Within r2SCAN, an O atom (bonded to 2 Ga and 1 Zn; 2.73 Å from the defect) at an O vacancy holding one H (charge -1; as H on metal; the missing O was bonded to 1 In, 1 Ga and 1 Zn; nearest metals In at 1.5 Å, Ga at 1.6 Å, Ga at 2.6 Å, Ga at 3.5 Å and Ga at 3.6 Å) in amorphous InGaZnO4 (a-InGaZnO4) (remark: such values missed their lab check; a learned potential made the glass; the structure isn't a minimum in HSE06; metals trap two of the electrons, and in HSE06 such forms are almost never as stable as charge +1) is found to have a quadrupole coupling C_Q of ¹⁷O of 4.13 MHz and a field-gradient asymmetry η of 0.42.